With HSE06 ΔSCF on r2SCAN+rVV10 geometries, we obtain for an S atom (in a molecule with no bond to the surface; bonded to 3 O and C) of intact adsorbed MeSO3H on amorphous SiO2 with 4.1 OH groups/nm² (coverage 0.69 per nm²) (remark: not checked against measurements; one small patch, and a learned potential made the glass; the surface is metastable, as it has a lower form) a shift in sulfur 2p3/2 binding energy from that of sulfur bonded to 3 O and C in methanesulphonic acid vapour of -0.57 eV.